DFT results

| compound | space group | case | theory | remark | result |
|---|---|---|---|---|---|
| tetragonal W₂B (tungsten boride) | I4/mcm, tetragonal | Nb-for-W substitution, 1 out of 16 | r2SCAN+SOC | - | density of states within about 0.4 eV of the Fermi energy 0.484 states/eV per atom |
| B2 RuSi | - | In-for-Ru substitution, 1 out of 16 | r²SCAN | - | density of states within about 0.4 eV of the Fermi energy 0.242 states/eV per atom |
| PtNiCu2Al6 | Cm | - | GGA-PBEsol | - | density of states within about 0.4 eV of the Fermi energy 0.222 states/eV per atom |
| hexagonal Ti-Co-Al compound Ti₂CoAl₃ | P6₃/mmc, hexagonal | - | SOGGA | - | density of states within about 0.4 eV of the Fermi energy 0.966 states/eV per atom; spin polarisation near the Fermi level 2.23 %; highest spin magnetic moment among all atomic sites 0.465 μ_B |
| trigonal Hf₃ZrSe₇Te | P3m1, trigonal | Cl-for-Se substitution (site 5 of 7), 1 out of 21 | optB88-vdW | - | density of states within about 0.4 eV of the Fermi energy 0.272 states/eV per atom |
| NaCl-type ScSe | - | - | rMS-RPBEl | - | density of states within about 0.4 eV of the Fermi energy 0.617 states/eV per atom |
| tetragonal Mg-Ru-Fe-Ga compound MgRu₄FeGa₂ | P4/mmm, tetragonal | neutral Mg-on-Ga antisite defect (14-fold site), 32 atoms per supercell | AM05 | not the ground state | density of states within about 0.4 eV of the Fermi energy 0.902 states/eV per atom; spin polarisation near the Fermi level 4.09 %; net spin magnetization integrated over the cell 9.261 μ_B; highest spin magnetic moment among all atomic sites 2.324 μ_B |
| triclinic Y₆Sb₂AsTe₃ | P1̄, triclinic | - | HISS | - | density of states within about 0.4 eV of the Fermi energy 0.300 states/eV per atom |
| tetragonal Nb₅Se₂ (niobium selenide) | I4/mmm, tetragonal | Sb-for-Nb substitution (8-fold site), 1 out of 25 | optPBE-vdW | - | density of states within about 0.4 eV of the Fermi energy 0.740 states/eV per atom |
| 2H-NbS₂ | - | - | HSE06+D3(BJ) | - | density of states within about 0.4 eV of the Fermi energy 0.597 states/eV per atom |
| hexagonal La₂PdAs₂ (lanthanum palladium arsenide) | P6₃/mmc, hexagonal | neutral As-on-Pd antisite defect, 30 atoms per supercell | r2SCAN+SOC | - | density of states within about 0.4 eV of the Fermi energy 0.256 states/eV per atom |
| orthorhombic TaFeAs (tantalum iron arsenide) | Pnma, orthorhombic | - | r²SCAN | - | density of states within about 0.4 eV of the Fermi energy 0.463 states/eV per atom |